| Crystal | Space group | Functional | Result |
|---|---|---|---|
| InS4Ta2 | R-3m | r2SCAN+rVV10 | theoretical density 7.15 g/cm3; E_compound − E_competing phases 17 meV/atom; cohesive energy 5.62 eV/atom; DOS(EF) 0.47 per eV per atom |
| SmAsO4 (samarium arsenate) | I41/a | r2SCAN | theoretical density 6.52 g/cm3; E_compound − E_competing phases -262 meV/atom |